First-principles data

## a-SiO₂ (4.1 OH/nm²), reaction O-H* + O-Pd(acac)* → (O)2Pd* + Hacac (later ligand exchange; following O-H* + Pd(acac)2 → O-Pd(acac)* + Hacac; the grafted Pd is bonded to one O and one OH of the surface), computational cell spanning 1.45 nm^2
rev-vdW-DF2//r2SCAN+rVV10 results
remark: r2SCAN+rVV10 missed its lab check on barriers; may be largely strain; one patch of a glass that a learned potential made
activation barrier (from the start of the path): 0.98 eV
reverse barrier (from the adsorbed products): 0.11 eV